Task: estimate the r2SCAN+rVV10 result for interstitial Ar in galena (PbS) (Fm-3m).
Answer: nearest-neighbour Ar–Pb distance, charge state 0 2.91 Å